DFT results

an O vacancy near the interface of amorphous SiO2 on amorphous InGaZnO4, 6.3 Å into the amorphous InGaZnO4 from interface 2, at a site bonded to 2 In + 2 Zn by HSE (remark: one site in one model; one charge is only metastable; the glass itself may hold the carrier; not converged with the cell's size; an unsure charge correction; a lower structure may be missing; this method missed its lab check) -> transition level above valence band of amorphous InGaZnO4 (+2/0) 3.09 eV, transition level below conduction band of amorphous InGaZnO4 (+2/0) -0.47 eV, transition level above valence band of amorphous SiO2 (+2/0) 4.27 eV, transition level below conduction band of amorphous SiO2 (+2/0) 3.20 eV